BaPtO3 (barium platinate) (space group Cmcm, #63) was studied in PET-OMAD-S (machine-learned potential), where its G_Hill equals 59.49 GPa, its E_VRH equals 157.6 GPa, its polycrystalline Poisson's ratio ν (Hill average) equals 0.325, its longitudinal wave speed cL in a polycrystal equals 4.953 km/s, its aggregate shear-wave velocity VS equals 2.522 km/s and its θD from elastic constants equals 353.3 K.

AgMgInSe3 (space group Cm) was studied in PET-OMat-S (machine-learned potential), where its G_Hill equals 13.41 GPa, its E_VRH equals 36.45 GPa, its polycrystalline Poisson's ratio ν (Hill average) equals 0.359, its longitudinal wave speed cL in a polycrystal equals 3.593 km/s, its aggregate shear-wave velocity VS equals 1.684 km/s and its θD from elastic constants equals 185.2 K.